compound & symmetry & case & method & remark & result \\
\hline
CaHfNi$_{2}$ & P4/mmm & - & DFT-HSE06 & without LO-TO splitting & highest zone-center phonon frequency 193 cm⁻¹ \\
CdHg$_{5}$S$_{4}$Se$_{2}$ & P1 & - & PET-OMat-S+D3(BJ) (machine-learned potential) & - & formation energy -0.3 eV per atom \\
Cu2ZnAl & Fm-3m & on the lattice of Ir2ZnAl & rSCAN & - & density of states within about 0.2 eV of the Fermi level 0.174 states/eV per atom; mean Fermi velocity 14.49 10⁵ m/s \\
NiAs-type PtSn & P6$_{3}$/mmc & +1.6% biaxial strain in the (11-20) plane & DFT (LDA) & - & density of states within about 0.2 eV of the Fermi level 0.374 states/eV per atom; mean Fermi velocity 9.462 10⁵ m/s; energy relative to the unstrained cell 6.140 meV/atom; mean in-plane stress, positive in tension 3.063 GPa \\